Calculations on Hf4AlC2Te(11-20) surface (P-6m2) (film 8.4 angstroms in thickness) with r2SCAN yield a density of states within about 0.2 eV of the Fermi energy of 0.530 states/eV per atom.

With HSE06, we obtain for SrV2O6(010) surface (C2/m) (film 5.4 angstroms in thickness) a theoretical VBM–CBM gap of 3.73 eV.

Calculations on Pb3CdSeTe3(010) surface (Cm) (film 8.8 angstroms in thickness) with HSE06 yield a surface energy γ of 0.24 J/m2.

Calculations on Co substituting for V in Ca3V2O8 (C2/m) (1 in 8) with PBEsol yield a total magnetic moment per cell of 4 μ_B and a maximum spin magnetic moment on a single atom of 2.178 μ_B.

Calculations on Hf2ZrNi3PdAs4 (Cm) with PBEsol yield a theoretical VBM–CBM gap of 0.41 eV.

Calculations on the neutral As vacancy (site 6 of 6) in In3Ga4PAs6 (R3m) (42-site supercell) with r2SCAN (remark: doubtful: the moment doesn't fit the electron count, so bands are partly filled on this k-mesh) yield a total magnetic moment per cell of 0.833 μ_B and a maximum spin magnetic moment on a single atom of 0.080 μ_B.

With MACE-MPA-0 (machine-learned potential), we obtain for the neutral Ba vacancy (8-fold site) in Ba2SiS4 (P2_1/m) (28-atom supercell, elemental reference states) a defect formation enthalpy ΔHf of 5.65 eV.

With SG4, we obtain for a neutral Ir-on-In antisite in Ir7In (Fm-3m) (32-site supercell) a density of states within about 0.4 eV of the Fermi energy of 0.857 states/eV per atom.

Calculations on Pd4Bi4Te3Se (R3) with PET-MAD-S 1.6 (machine-learned potential) yield an incompressibility of 74 GPa.

Calculations on 6H-Ba4Ta2O9 (P6_3/m) with optB86b-vdW (remark: doubtful: it includes the strain energy of another functional's geometry) yield an E_form of -3.21 eV/atom.

With SCAN, we obtain for half-Heusler MgCuSb a density of states within about 0.4 eV of the Fermi energy of 0.131 states/eV per atom.

With HSE12s, we obtain for CaMgAl (C2/m) a density of states within about 0.4 eV of the Fermi energy of 0.470 states/eV per atom.

Calculations on Ge on the Al site (site 4 of 5) in TiCuAl5 (R3m) (1-in-20 replacement) with r2SCAN yield an a-axis length of 2.815 angstrom, a unit-cell parameter c of 47.36 angstrom, a mean distance between the dopant and its 12 nearest neighbours of 2.836 angstrom and a ΔV_atom/V_atom of 0.232 %.

With r2SCAN, we obtain for InGa2P2Sb(010) surface (Cm) (film 8.2 angstroms in thickness) a surface energy γ of 0.64 J/m2.

With WC, we obtain for Tl2GeF6 (Fm-3m) a theoretical VBM–CBM gap of 4.67 eV.

Calculations on IrPtCo6Ni2 (Pm) with r2SCAN yield a magnetic moment per atom of 1.36 μ_B/atom.

Calculations on MgNi2Al (Fm-3m) with mBEEF yield a density of states within about 0.2 eV of the Fermi energy of 0.558 states/eV per atom and a mean Fermi velocity ⟨vF⟩ of 5.844 10⁵ m/s.

Calculations on HfSn2S2Se4 (Cm) with HSE03 yield a theoretical VBM–CBM gap of 0.73 eV.

Calculations on Al2Se3(110) surface (Imm2) (film 14.5 angstroms in thickness) with HSE06 yield an EA of 3.70 eV.

With HSE06, we obtain for GaPSe3Te (P1) a theoretical largest energy gap near the Fermi level of 1.806 eV and a theoretical E_gap (HOMO-LUMO) of 1.806 eV.

Calculations on a (101) surface slab of TaRu3Ge2 (thickness: approx. 11 Å, indexing: ordered cell, substitution: Pd for outermost Ru) with optB88-vdW yield a density of states within about 0.2 eV of the Fermi energy of 0.563 states/eV per atom.

With vdW-DF-C09, we obtain for Ti12SnPb3 (Imm2) a density of states within about 0.4 eV of the Fermi energy of 1.223 states/eV per atom.

Calculations on a (001) surface slab of Ti2Rh3 (approximately 8 Å thick, with Ir on the outermost Rh sites) with HISS yield a WF of 4.55 eV.

Calculations on Ag3InGa3 (P6_3/mmc) with r2SCAN yield an E_form of 0.08 eV/atom.